Computed values

* VCo7 [P-6m2]: DFT (PBEsol) (remark: doubtful) bulk modulus 245 GPa
* Nb2GaC [R3m]: DFT (PBEsol) bulk modulus 192 GPa
* TlOBr [Pmmn]: PET-OMAD-S+D3(BJ) (machine-learned potential) bulk modulus 37 GPa
* Cs2NaFeF6 [Fm-3m]: HSE06 hybrid DFT bulk modulus 37 GPa